HSE06 gives the C(N)-C(B) associate in h-BN (at the measured lattice, charge -1, spin 1/2, about C2v symmetry, nucleus: B with 3 N at 1.42 to 1.45 Å, 4.35 Å from the atom with the most spin, mean of 2 alike) (remark: in a test radical the isotropic part was over 25% off the all-electron value) a principal ¹¹B hyperfine coupling constant of smallest magnitude of -0.45 MHz, a boron-11 HFC principal value (second largest in magnitude) of 0.45 MHz, a boron-11 HFC principal value (largest in magnitude) of 3.51 MHz and a core-polarization contribution to the ¹¹B isotropic hyperfine coupling constant of -1.96 MHz.